Simulation summary

clean MgO(100), surface Mg atom (bonded to 5 O, and to N of the adsorbate; 0.2 Å above the adsorbate-free surface's top heavy atom; one of 3 alike) beside intact adsorbed Sn(NMe2)4, coverage 0.71 per nm² / PBEsol ΔSCF on r2SCAN+rVV10 geometries (remark: its lab check passed, but had no case like this) / core-level Mg 2p3/2 binding-energy shift (relative to the substrate's own line): 0.33 eV
hydroxylated α-Al2O3(0001) slab carrying 15.3 bridging OH groups per square nanometer of surface, Mg atom (bonded to 3 C, and to 3 O of the surface) of intact adsorbed MgCp2, coverage 0.73 per nm² / PBEsol ΔSCF on r2SCAN+rVV10 geometries (remark: not checked against measurements; partly dissociated, with a bond stretched by over 18%) / core-level Mg 2p3/2 binding-energy shift (relative to Mg bonded to 10 C in gaseous MgCp2): -2.86 eV